DFT results

| compound | space group | functional | result |
|---|---|---|---|
| K$_{2}$MgZr$_{2}$Se$_{6}$ | C2/m, monoclinic | r2SCAN + SOC | spin splitting of the valence band 0.00 meV; linear spin-splitting coefficient for holes 0.00 eV Å; conduction-band spin splitting Δ$_{c}$ 0.00 meV; spin-splitting coefficient α$_{CB}$ 0.00 eV Å |
| Ca$_{4}$Al$_{6}$O$_{12}$(SO$_{4}$) | I$\bar{4}$, tetragonal | r2SCAN + SOC | spin splitting of the valence band 0.00 meV; conduction-band spin splitting Δ$_{c}$ 0.00 meV |
| CaSbO$_{2}$Cl | Cmcm, orthorhombic | r2SCAN + SOC | spin splitting of the valence band 0.00 meV; linear spin-splitting coefficient for holes 0.00 eV Å; conduction-band spin splitting Δ$_{c}$ 0.00 meV; spin-splitting coefficient α$_{CB}$ 0.00 eV Å |
| PaAsS$_{4}$ | C2, monoclinic | r2SCAN + SOC | spin splitting of the valence band 1 meV; conduction-band spin splitting Δ$_{c}$ 11 meV |
| Ba$_{2}$HgO$_{2}$At$_{2}$ | C2/m, monoclinic | r2SCAN + SOC | spin splitting of the valence band 0.00 meV; linear spin-splitting coefficient for holes 0.00 eV Å; conduction-band spin splitting Δ$_{c}$ 0.00 meV; spin-splitting coefficient α$_{CB}$ 0.00 eV Å |
| CaHf(BO$_{3}$)$_{2}$ | R$\bar{3}$, rhombohedral | r2SCAN + SOC | spin splitting of the valence band 0.00 meV; linear spin-splitting coefficient for holes 0.00 eV Å; conduction-band spin splitting Δ$_{c}$ 0.00 meV; spin-splitting coefficient α$_{CB}$ 0.00 eV Å |
| GaNbO$_{4}$ | C2/m, monoclinic | r2SCAN + SOC | spin splitting of the valence band 0.00 meV; linear spin-splitting coefficient for holes 0.00 eV Å; conduction-band spin splitting Δ$_{c}$ 0.00 meV; spin-splitting coefficient α$_{CB}$ 0.00 eV Å |
| Pb(OH)Cl | C2/m | r2SCAN + SOC | spin splitting of the valence band 0.00 meV; linear spin-splitting coefficient for holes 0.00 eV Å; conduction-band spin splitting Δ$_{c}$ 0.00 meV; spin-splitting coefficient α$_{CB}$ 0.00 eV Å |